Computed values

A (010)-oriented surface of orthorhombic iridium platinum oxide (IrPtO$_{4}$) (Cmmm) (12.9 Å film) was studied in PBE+rVV10L, where its density of states within about 0.2 eV of the Fermi level equals 0.601 states/eV per atom.

Within r2SCAN, ST12 C is found to have a density of 3.547 g/cm³, a mean distance to the nearest neighbour of 1.571 Å, a lattice constant a of 3.799 Å, a lattice constant c of 4.676 Å and a mean distance from C to its 4 nearest neighbours of 1.584 Å. When C (hexagonal diamond, P63/mmc) is measured, the density is 3.51 g/cm³ (theoretical density).

Within HSE06, a 2D sheet of rhombohedral GeSb$_{2}$Se$_{2}$Te$_{2}$ (R3m) (2 layers) (remark: doubtful: the step to a band edge, which was taken from another method's bands, may not hold here) is found to have an electron affinity of 4.7 eV.

rhombohedral indium gallium zinc oxide (InGaZnO$_{4}$) (R3m) was studied in PBEsol, where its energy of formation equals -1.7 eV per atom.

α-Ga2O3 (R-3c) was studied in PBEsol, where its highest zone-centre vibration of the computed cell equals 671.4 cm⁻¹.

Within r2SCAN+D3(BJ), a (100)-oriented surface of orthorhombic lithium vanadium aluminum oxide (Li$_{2}$VAlO$_{4}$) (Pmmn) (4.0 Å film) is found to have a net moment of 0.2 μB per atom.

Within PET-MAD-S 1.6 (machine-learned potential), orthorhombic VTiGe$_{2}$Si$_{2}$(110) (F222) (6.2 Å film) is found to have a surface energy of 1.7 J/m².

A tin-for-arsenic substitution (3-fold site) in hexagonal rhenium iron arsenide (ReFeAs) (P$\bar{6}$2m) (1 in 9) was studied in r2SCAN (remark: doubtful: it includes the strain energy of another functional's geometry), where its substitution energy equals 2.0 eV.

The (11-20) surface of Al2O3 (R3m) (7.5 Å film) was studied in LDA, where its electron affinity equals 3.7 eV. Experiment gives Al2O3 (phase not stated) an electron affinity of 1 eV.

Within PET-OMat-S (machine-learned potential), MgCo6Si5Ge (P-6m2) is found to have a volume of 12 Å³ per atom.

S substituting for Se in chalcopyrite AgGaSe2 (I-42d) (1 in 16) was studied in LDA (remark: doubtful: it includes the strain energy of another functional's geometry), where its substitution energy equals -0.4 eV.

Within PBE, Si substituting for Al in ScAlO3 (R32) (1 in 8) is found to have a calculated widest gap near the Fermi level of 4.232 eV and a calculated gap between filled and empty levels of 0.000 eV.